Formula, Symmetry, System, Theory, Result
Hf3C2N, I4/mmm, "(001) surface, 6.9 Å film", GGA-PBEsol, γ_surf 2.07 J m-2
Pt2TlS3, P-3m1, "Pb substituting for Tl, 1 in 6", LAK, calculated largest eigenvalue gap in the neighborhood of the Fermi level 1.320 eV; calculated occupied-unoccupied gap 0.000 eV
Si2C3, R-3m, -, RPBE, calculated largest eigenvalue gap in the neighborhood of the Fermi level 0.875 eV; calculated occupied-unoccupied gap 0.875 eV
(11-20)-oriented Sn5C4Ge surface, R3m, film thickness 7.5 Å, PET-MAD-S 1.6 (machine-learned potential), γ_surf 1.19 J m-2
PtNiCu2, Cm, -, EAM (force field), wavenumber of the lowest-lying optical phonon at the Brillouin zone centre (negative if imaginary) 100.7 cm-1
Co2NiSi6, Immm, "(100) surface, 3.8 Å film", WC, DOS within ~0.2 eV of EF 0.530 states/eV per atom
Hf3Zr3C2N4, Pm, -, optB88-vdW, DOS within ~0.4 eV of EF 0.271 states/eV per atom
W2MoSi6, -, "film with its surfaces parallel to the (001) planes, approximately 10 Å in thickness, {100}-oriented with respect to the parent tetragonal axes", GGA-PBEsol, calculated E_gap 0.00 eV